DFT results

Task: estimate the PBEsol result for molybdenum diselenide (MoSe2) (Pa-3, cubic) (at the lattice parameters of RuSe2).
Answer: net magnetization 0.36 μB/atom

Task: estimate the mBJ result for NaCrSSe (R3m, rhombohedral).
Answer: net magnetization 0.75 μB/atom

Q: What does LDA give for CoGeH3 (Cmcm, orthorhombic) (at the lattice parameters of CoSnH3) (remark: doubtful)?
A: The net magnetization is 0.00 μB/atom.

Task: estimate the LDA result for L12 FeNi3 (Pm-3m).
Answer: net magnetization 1.19 μB/atom
In experiments on FeNi3 (Pm-3m), the saturation moment per atom is 1.2 μB (Cu3Au type, ordered, approximate).

Q: What does PBEsol give for CoAgCu (P3m1) (-1.5% biaxial strain in the (0001) plane)?
A: The net magnetization is 0.00 μB/atom.

Q: What does PBE give for FePtNi2 (Pmm2, orthorhombic) (+1.5% [100] uniaxial strain)?
A: The net magnetization is 1.19 μB/atom.

Task: estimate the PBE result for Fe2CoPt5Ni2 (P4mm, tetragonal) (-0.5% biaxial strain parallel to (100)).
Answer: net magnetization 1.07 μB/atom

Task: estimate the PBEsol result for Sn2FeTaO6 (P4/mmm, tetragonal).
Answer: net magnetization 0.33 μB/atom

Task: estimate the PBE result for YVO3 (P6_3/mmc, hexagonal).
Answer: net magnetization 0.37 μB/atom

Task: estimate the PBEsol result for Pt2Co3Ni3 (P4mm, tetragonal) (at the lattice parameters of Fe2Co3Ni3).
Answer: net magnetization 0.90 μB/atom

Q: What does PBEsol give for MnFeNi2 (Pmmm, orthorhombic) (at the lattice parameters of MnFePt2)?
A: The net magnetization is 0.00 μB/atom.

Task: estimate the PBEsol result for PtCo3Si4 (Amm2, orthorhombic) (+1% biaxial strain parallel to (010)).
Answer: net magnetization 0.16 μB/atom

Q: What does PBE give for ZnMnSeS (P3m1, trigonal) (-0.8% biaxial strain parallel to (0001))?
A: The net magnetization is 1.25 μB/atom.

Q: What does WC give for a 2D form of nickel oxide (NiO)?
A: The net magnetization is 0.55 μB/atom.

Task: estimate the PBE result for MnGa4 (Im-3m, cubic) (-2% [110] uniaxial strain).
Answer: net magnetization 0.00 μB/atom

Task: estimate the PBEsol result for MnFeAs (P4/nmm, tetragonal) (+3% [110] uniaxial strain).
Answer: net magnetization 0.00 μB/atom